Simulation summary

Calculations on Bi at the Σ3 (112)[1-10] symmetric tilt grain boundary in bcc Mo (one solute atom per 0.73 nm²) with r2SCAN (remark: not checked against measurements) yield a solute energy at the fracture surface, left in place after cleavage, relative to substitutional solution in bulk Mo (negative = segregates) of -4.46 eV.